According to PBEsol, the NaCl-type BiSc(0 0 1) surface (11.9 Å thick film) has a density of states within about 0.2 eV of the Fermi level of 0.205 states/eV per atom.
According to PBE, a slab cut parallel to the (010) plane of IrNiSi2 (roughly 12 angstroms thick, using the ordered phase's crystallographic axes, outermost iridium atoms replaced by cobalt) has a density of states within about 0.2 eV of the Fermi level of 0.476 states/eV per atom.
At the PBE level, Cu4Pt [Immm] shows a density of states within about 0.2 eV of the Fermi level of 0.367 states/eV per atom.
At the optB88-vdW level, a (0001) film of CoNi2 (about 12 Å thick ({111} on the underlying cubic axes), with Ru for the outermost Ni) shows a density of states within about 0.2 eV of the Fermi level of 1.376 states/eV per atom, a spin polarisation near the Fermi level of -27.62 % and a largest spin moment on one atom of 1.232 μB.
According to PBEsol, Be2BrN2Y [P-6m2] has a density of states within about 0.2 eV of the Fermi level of 0.350 states/eV per atom.
According to r2SCAN, a sheet of Ti2PbBiO6 [R3] (1 layer) has a density of states within about 0.2 eV of the Fermi level of 0.710 states/eV per atom.
According to WC, the (111) surface of fluorite-type PtSn2 [Fm-3m] (3.7 Å film) has a density of states within about 0.2 eV of the Fermi level of 0.772 states/eV per atom.
At the RPBE level, the CoHfNiSi2(1 0 0) surface [I-4m2] (5.5 Å thick film) shows a density of states within about 0.2 eV of the Fermi level of 0.978 states/eV per atom.
At the r2SCAN level, AlCTaTi [P-3m1] shows a density of states within about 0.2 eV of the Fermi level of 0.261 states/eV per atom.
At the PBE level, α-Ti [P63/mmc] shows a density of states within about 0.2 eV of the Fermi level of 1.093 states/eV per atom and a mean Fermi velocity of 2.707 10⁵ m/s.
According to MS2, the CGeSi2(11-20) surface [P3m1] (5.1 Å thick film) has a density of states within about 0.2 eV of the Fermi level of 0.417 states/eV per atom.
At the PBE+D3(BJ) level, a slab cut parallel to the (11-20) plane of AgAl (≈9 Å thick, Al → Sn substitution at the outermost Al sites) (remark: doubtful) shows a density of states within about 0.2 eV of the Fermi level of 0.406 states/eV per atom.
At the PBE level, the orthorhombic MnP(0 0 1) surface [Pnma] (11.7 Å thick film) shows a density of states within about 0.2 eV of the Fermi level of 0.567 states/eV per atom, a spin polarisation near the Fermi level of -36.09 % and a largest spin moment on one atom of 2.283 μB.
According to AM05, ZrTiSi2 [Pmn21] has a density of states within about 0.2 eV of the Fermi level of 0.298 states/eV per atom.
At the PBEsol level, the NiAs-type CrTe(10-10) surface [P63/mmc] (10.5 Å thick film) shows a density of states within about 0.2 eV of the Fermi level of 0.598 states/eV per atom, a spin polarisation near the Fermi level of 36.67 % and a largest spin moment on one atom of 3.220 μB.
At the PBE level, the (0001) surface of Mg3Au [P63/mmc] (17.0 Å film) (remark: doubtful) shows a density of states within about 0.2 eV of the Fermi level of 0.348 states/eV per atom.